Calculated properties

When a Ge dangling bond (backed by two Ge and one O) near the interface of HfO2 on Ge(001) (0.3 Å into the Ge from interface 2, the lower (001) face of Ge against HfO2) is calculated with DFT-HSE06 (remark: one site in one model; one charge is only metastable; this method failed its lab check on Si and SiC), the defect level for the vertical transition from charge +1 to 0, measured from the germanium valence band edge is 0.21 eV, the relaxation energy after the vertical transition from charge +1 to 0 is 0.47 eV and the mass-weighted distortion ΔQ (+1/0) is 5.3 amu^½ Å.

We ran DFT-HSE06 on a Ge3≡Ge• dangling bond near the GeO2/Ge(001) interface (at a depth of 0.8 Å in the Ge from interface 1) (remark: one site in one model; one charge is only metastable; this method failed its lab check on Si and SiC) and found that its defect level for the vertical transition from charge +1 to 0, measured from the germanium valence band edge is -0.13 eV, its relaxation energy after the vertical transition from charge +1 to 0 is 0.26 eV and its mass-weighted distortion ΔQ (+1/0) is 4.2 amu^½ Å.